TASK on r2SCAN+rVV10 geometries predicts that (0001)-oriented wurtzite AlN between shorted (110)-oriented tungsten electrodes (8 cation layers, mismatch taken up by straining the bcc W, abrupt interfaces, no domain walls) (remark: the same calculation in r2SCAN+rVV10 missed its lab check; includes any change in the interface's bonding) has an electron barrier change ΔΦn upon polarization switching (away from the electrode minus toward it) of -0.89 eV.
LDA on r2SCAN+rVV10 geometries gives a shorted capacitor of wurtzite Al0.67Sc0.33N (0001) on Ti-ended TiN(111) and under Ru(0001) (8 cation planes thick, ordered alloy with zigzag chains of the rarer cation, rock-salt TiN and hcp Ru strained to fit the film, abrupt single-domain model, at the bottom electrode) (remark: the same calculation in r2SCAN+rVV10 missed its lab check; the bottom electrode is strained by up to 5.6%; includes any change in the interface's bonding) an electron barrier change ΔΦn upon polarization switching (away from the electrode minus toward it) of -0.88 eV.
RPBE on r2SCAN+rVV10 geometries predicts that a wurtzite GaN(0001) film sandwiched between C-terminated TaC(111) electrodes under short-circuit conditions (monodomain film 8 cation layers thick, rock-salt-type TaC strained into registry with it) (remark: the same calculation in r2SCAN+rVV10 missed its lab check; an interface reacted; includes any change in the interface's bonding) has an electron barrier change ΔΦn upon polarization switching (away from the electrode minus toward it) of -0.82 eV.
r2SCAN+rVV10 gives a shorted capacitor of polar (Pca21) HfO2 (111) between Si-ended NiSi2(111) electrodes (6 cation planes thick, fluorite-type NiSi2 strained to fit the film, abrupt single-domain model, polarization counted from cubic fluorite) (remark: this method missed its lab check; the electrode is strained by up to 6.5%; includes any change in the interface's bonding) an electron barrier change ΔΦn upon polarization switching (away from the electrode minus toward it) of -0.48 eV, a change in electron Schottky barrier height on polarization reversal, scaled to a thick film (P away from minus toward the electrode) of -0.40 eV and an effective interfacial screening length of -0.055 angstrom.